First-principles data

At the VASP (PBE, rigid bands) level, Br|Si3|H at +3% strain with 24×10¹² holes per cm² shows a Stark-induced change in the band gap of 38 meV and a SiO₂-equivalent thickness of the total gate capacitance of 1.47 nm.
At the DFT code (LDA, charged gate) level, CCH|Si2|H at +2.1% strain with 4×10¹² holes per cm² shows a Stark-induced change in the band gap of 20 meV and a SiO₂-equivalent thickness of the total gate capacitance of 2.05 nm.
According to VASP (PBE, rigid bands), H|Si1Ge1Si1|H at +3% strain with 4×10¹² electrons per cm² has a Stark-induced change in the band gap of -11 meV and a gate bias of 1.11 V.
According to VASP (PBE, rigid bands), H|Si1Ge3|Br at +0.25% strain with 12.5×10¹² holes per cm² has a Stark-induced change in the band gap of -113 meV.
At the DFT code (LDA, charged gate) level, H|Ge2Si2|CN at −3% strain with 8×10¹² electrons per cm² shows a Stark-induced change in the band gap of 101 meV.
At the VASP (PBE, rigid bands) level, the H/H-terminated Ge1Si1 slab strained by −1% with an areal electron density of 15×10¹² cm⁻² shows a Stark-induced change in the band gap of 64 meV, a gate bias of 2.42 V and a SiO₂-equivalent thickness of the total gate capacitance of 1.65 nm.
According to our DFT code (LDA, rigid bands), Cl|Si3|CH3 with 12×10¹² electrons per cm² has a Stark-induced change in the band gap of 11 meV and a SiO₂-equivalent thickness of the total gate capacitance of 1.58 nm.
According to DFT (r2SCAN), H|Ge5Si1|Cl at −1% strain with 5×10¹² holes per cm² has a Stark-induced change in the band gap of -1 meV, a gate bias of -0.0869 V and a SiO₂-equivalent thickness of the total gate capacitance of 1.90 nm.